Simulation summary

We ran r2SCAN on La3Bi2Se [Immm] (constrained to the La3Bi2Te lattice) and found that its frequency of the lowest Γ-point optical mode (negative values denote imaginary frequencies) is 53.88 cm-1.
When In2SeS [R3m] is calculated with rev-vdW-DF2, the frequency of the lowest Γ-point optical mode (negative values denote imaginary frequencies) is 41.73 cm-1.
We ran HSE06 on InGa3AlN5 [R3m] and found that its frequency of the lowest Γ-point optical mode (negative values denote imaginary frequencies) is 71.17 cm-1.
When Na2LiTaS4 [P-42m] is calculated with r2SCAN, the frequency of the lowest Γ-point optical mode (negative values denote imaginary frequencies) is 42.99 cm-1.
We ran PET-MAD-S 1.6 (machine-learned potential) on W2TiSi2C5 [R3m] and found that its frequency of the lowest Γ-point optical mode (negative values denote imaginary frequencies) is 59.74 cm-1.
When AuHg2BSe4 [I-4] is calculated with r2SCAN, the frequency of the lowest Γ-point optical mode (negative values denote imaginary frequencies) is -25.32 cm-1.
We ran PBEsol on InSbS [P2_1/m] and found that its frequency of the lowest Γ-point optical mode (negative values denote imaginary frequencies) is 40.80 cm-1, its average lattice thermal conductivity at 300 K is 3.192 W/(m K) and its average lattice thermal conductivity of the isotopically pure crystal at 300 K is 3.207 W/(m K).
We ran HSE06 on molybdenum monoboride [I4_1/amd] (biaxially strained by +1.6% in the (100) plane, cell otherwise fixed) and found that its frequency of the lowest Γ-point optical mode (negative values denote imaginary frequencies) is 156.8 cm-1.